Calculated properties

CdHgSSe [R3m] by HSE06 hybrid DFT => calculated Eg (direct) 0.637 eV
HgS₂Te [C2/m] by r2SCAN+D4 => calculated energy gap 0.8 eV